Simulation summary

Within LDA, ordered Mg0.5Zn0.5Ga2O4 (No. 216) (remark: doubtful: it includes the strain energy of another functional's geometry) is found to have a ΔE_mix vs. Fd-3m ZnGa2O4 and Fd-3m MgGa2O4 of -2.717 meV atom⁻¹.